Simulation summary

Within optB88-vdW//rev-vdW-DF2, the reaction SiI2OCH3* → SiIOCH3* + I* on Si-terminated HfSi(210) (axes b < c < a) (remark: the same calculation in rev-vdW-DF2 missed its lab check) is found to have an activation barrier from the adsorbed reactant of 0.09 eV.

The reaction Ga(C2H5)3(g) → Ga(C2H5)2* + C2H5* (dissociative adsorption; Ga(C2H5)2 goes to the P atom and C2H5 to the In atom) at two top atoms that face each other across a trough (bare In and bare P) on clean InP(110) (1.47 nm² cell) was studied in HSE06-D3(BJ)//r2SCAN+rVV10 (remark: not checked against measurements), where its adsorption energy before reaction (negative if bound) equals -1.69 eV and its reaction energy (from the separated reactants to the product) equals -1.64 eV.

An O atom (bonded to 1 In, 1 Ga and 2 Zn; 2.82 Å from the defect) at an O vacancy holding one H (charge -1; as H on metal; the missing O was bonded to 2 In and 1 Ga; nearest metals Ga at 2.0 Å, In at 2.4 Å, In at 2.4 Å, Zn at 3.1 Å and Ga at 3.1 Å) in amorphous indium gallium zinc oxide with an atomic ratio of In:Ga:Zn = 2:1:3 was studied in r²SCAN (remark: such values missed their lab check; a learned potential made the glass; it may ionize in a larger cell; metals trap two of the electrons, and in HSE06 such forms are almost never as stable as charge +1; includes a lasting rearrangement of the glass), where its quadrupole coupling C_Q of ¹⁷O equals -2.39 MHz and its field-gradient asymmetry η equals 0.82.

the elementary step SiH2* + * → SiH* + H* on Ir(100) was studied in optB88-vdW//rev-vdW-DF2 (remark: the same calculation in rev-vdW-DF2 missed its lab check; no saddle was found on the path), where its energy of the proposed path's top above the adsorbed reactant equals 0.00 eV.

Within HSE, O_i point defect near the interface of a-La2O3 on a-SiO2 (amorphous La2O3 layer, 1.8 Å away from interface 1, bonded to 4 lanthanum atom(s) when the charge is +2 and 4 when it is -2) (remark: one site in one model; the defect moves or rebonds away from this site) is found to have a net spin moment (charge state -2) of 0.00 μB, a length of the O atom's shortest bond, to La (charge state -2) of 2.314 Å and an intrinsic atomic orbital (IAO) charge of the O atom (charge state -2) of -0.73 e.

Within rev-vdW-DF2, a 3-atom Sb cluster on α-cristobalite SiO2(101) with 2.4 OSiMe3 and 2.4 OH per nm² (unreacted with the surface) (remark: the same calculation in r2SCAN+rVV10 missed its lab check; may include a change of the surface itself; an atom lies within the surface; the flat form isn't level) is found to have an energy of the heaped or upright form less the flat-lying form of -0.08 eV.

Within r2SCAN+rVV10//rev-vdW-DF2, the reaction cyclo[C(CH2CH3)CH2CH2CH2CH]* → cyclo[C(CH2CH3)CH2CH2CHCH]* + H* on Co/Si-terminated CoSi2(110) (remark: not checked against measurements) is found to have a reaction energy (each species adsorbed separately) of 0.28 eV.

a shorted Hf0.5Zr0.5O2 FeCAP (Pca21 phase, (001) orientation) with CoAl(110) on both sides (8 cation planes thick, ordered alloy, CsCl-type CoAl strained to fit the film, abrupt single-domain model, polarization counted from cubic fluorite, polarized from bottom to top, with one O vacancy in the outermost layer at the bottom interface, one per 79 Å², neutral cell) was studied in spin-polarized r2SCAN+rVV10 on geometries relaxed without spin (remark: not checked against measurements; the electrode is strained by up to 6.9%), where its vacancy formation energy (relative to O2 at 0 K, uncorrected) equals 4.13 eV.

aniline adsorbed on chlorinated α-Al2O3(0001), with 5.1 terminal Cl and 5.1 bridging OH per nm² (coverage 0.73 per nm², reacted: C6H8N (with H from the surface, unbound)) was studied in r2SCAN+rVV10 (remark: not checked against measurements; other products may be lower), where its reactive adsorption energy from the gas (negative if exothermic) equals -1.70 eV.

Mg_Ru in a-Ru50Zr50 (site-averaged) was studied in r²SCAN (remark: not checked against measurements; a learned potential made the glass), where its substitution energy (against bulk Mg and bulk Ru) equals 0.90 eV.

missing oxygen atom in amorphous Al-Sn-Zn oxide with Al, Sn and Zn in the atomic ratio 1:2:4 (averaged across sites, EF at the CBM, relative to half the O2 energy) was studied in r²SCAN (remark: a learned potential made the glass; not checked against measurements), where its formation energy (charge +2) equals 3.61 eV and its formation energy (charge 0) equals 3.48 eV.

Within ωB97X-D3(BJ), the product complex of the gas-phase protolysis Ir(hfac)(CO)2 + HCl → IrCl(CO)2 + Hhfac (singlet; Hhfac: hexafluoroacetylacetone (enol), hfac: hexafluoroacetylacetonate) is found to have a Ir-O distance (bond that the reaction breaks) of 2.12 Å, a Ir-O Mayer bond order (bond that the reaction breaks) of 0.24, a H-Cl distance (bond that the reaction breaks) of 2.20 Å, a H-Cl Mayer bond order (bond that the reaction breaks) of 0.15, a Ir-Cl distance (bond that the reaction forms) of 2.34 Å and a Ir-Cl Mayer bond order (bond that the reaction forms) of 0.66.

Within LDA on r2SCAN+rVV10 geometries, a free-standing (-111) film of 6 cation layers cut from monoclinic (P21/c) HfO2 (bare, doped with 1 Mg for Hf and 1 O vacancy per 44 Å² cell, dopants in the second cation layer) (remark: not checked against measurements; includes a move of the O vacancy to the surface) is found to have a solution energy (taking up rock-salt MgO and giving off monoclinic HfO2) of 1.361 eV per Mg and a change on doping in the vacuum-level step (face near the dopants minus far face) of -0.70 eV.

Within r²SCAN, O_i point defect near the interface of a-HfO2 on a-InGaZn4O7 (0.1 Å into the amorphous HfO2 from interface 2, bonded to 1 O in charge +2 and to 2 Hf + 1 In in charge -2, EF at the VBM of amorphous InGaZn4O7, vs. O2 molecules) (remark: one site in one model; not checked against measurements) is found to have a formation energy (charge +1) of -0.23 eV and a formation energy (charge 0) of 0.63 eV.

He_i migration in trigonal Al3Ni2 in #164 (rate-limiting transition state for 3D diffusion, He with 2 Ni and 1 Al neighbors) was studied in r²SCAN, where its vibrational energy ħω of He in the fixed host (lower of two modes across the path) equals 56 meV and its vibrational energy ħω of He in the fixed host (higher of two modes across the path) equals 81 meV.

Within r2SCAN+rVV10, the band of the rock of CH3 bonded to C (mixed with the bend of CH bonded to two C and N; the 4th highest in wavenumber of 8 such; 2 modes per cell) at the reacting site after the step SiH3(NiPr2) → SiH3* + NiPr2* on clean Mo(110) surface (1.1 nm² surface cell) (remark: not checked against measurements; the product may have lower forms) is found to have an infrared intensity (per cell, field normal to the surface) of 0.3 km/mol.